DFT results

At the r2SCAN ΔSCF level, a nitrogen vacancy defect in sinoite (Si$_2$N$_2$O) (charge +3, atom: Si with 2 O at 1.59 to 1.93 Å, 2 N at 1.68 to 1.70 Å and 1 Si at 2.45 Å, 2.7 Å from the defect) (remark: such values missed their lab check; metastable, as the same atoms form a lower defect; a lower, rearranged state exists; the frozen core may make Si's shifts 10 to 20% too large) shows a Si 2p XPS chemical shift relative to the defect-free host of 2.56 eV, an initial-state contribution to the Si 2p core-level shift relative to the perfect crystal of 2.56 eV and a core-hole screening component of the silicon 2p XPS chemical shift vs. the defect-free crystal of 0.00 eV.
According to r2SCAN ΔSCF on HSE06 geometries, a Si atom (bonded to 1 F at 1.57 Å and 3 O at 1.62 to 1.64 Å; bonded to the added F; 3.8 Å into the amorphous SiO2 from the interface) at a Si dangling bond (backed by three O) with added F (charge 0; 4.0 Å into the amorphous SiO2 from the interface) in a stack of SiO$_2$/Si(001) (model 4) (remark: atoms' shifts narrowly missed their lab check; one small model of the interface; the frozen core made Si's shifts 12% too large in test molecules; includes this model's interface dipole) has a silicon 2p core-electron binding energy relative to its average inside the Si with the defect absent of 4.35 eV.
According to r2SCAN ΔSCF on HSE06 geometries, a Si atom (bonded to 4 O at 1.60 to 1.65 Å; 3.1 Å from the defect's centre; 1.7 Å into the amorphous SiO2 from the interface) at interstitial H (charge -1; 1.1 Å into the orthorhombic HfO2 from the interface) in a stack of orthorhombic HfO$_2$(100) film on an amorphous SiO$_2$ substrate (remark: atoms' shifts narrowly missed their lab check; one small model of the interface; the frozen core made Si's shifts 12% too large in test molecules) has a Si 2p core-level shift with respect to the mean binding energy in the interior of a-SiO$_2$ without the defect of -1.10 eV.
At the HSE06 ΔSCF level, a Si atom (bonded to 4 O at 1.59 to 1.68 Å; 2.5 Å from the defect's centre; 3.0 Å into the amorphous SiO2 from the interface at the C face (000-1) of 4H-SiC) at an O vacancy (charge +2; 5.4 Å into the amorphous SiO2 from the interface at the C face (000-1) of 4H-SiC) in a stack of SiO$_2$ (nitrided) on SiC (4H polytype, polar planes) (remark: atoms' shifts narrowly missed their lab check; one small model of the interface; not converged with the cell's size; the frozen core made Si's shifts 12% too large in test molecules) shows a Si 2p BE shift vs. the same atom without the defect of 0.30 eV.